Computed values

A Pt-on-Al substitution in GaAl3P4 in P-43m, #215 (ordered phase of the alloy) was studied in HSE06 hybrid DFT, where its dNN(Pt–P) at q = +2 equals 2.31 Å, its off-centre displacement of the Pt atom at charge +2 equals 0.05 Å, its dNN(Pt–P) at q = +1 equals 2.32 Å, its off-centre displacement of the Pt atom at charge +1 equals 0.10 Å, its dNN(Pt–P) at q = 0 equals 2.32 Å and its off-centre displacement of the Pt atom at charge 0 equals 0.18 Å.